Measurements on ZrC (Fm-3m) find a C44 of 159.3 GPa (cubic, single crystal, 298 K), a Poisson's ratio of 0.19 (cubic), a longitudinal speed of sound of 8.24 km/s (298 K) and a Debye temperature of 649 K (calorimetric, per gram-atom of alloy, low-temperature heat capacity). We ran DFT (PBEsol) on rock salt zirconium carbide (#225) and found that its C44 is 156.9 GPa, its polycrystalline Poisson's ratio ν (Hill average) is 0.207, its isotropic aggregate V$_{P}$ is 8.314 km s⁻¹, its aggregate shear-wave velocity V$_{S}$ is 5.051 km s⁻¹ and its Debye temperature (elastic) is 711.8 K.